DFT results

HISS run on BaRh2Sb2 (space group I4/mmm) finished: min. optical phonon freq. at Γ (imag. as negative) = 80.94 cm^-1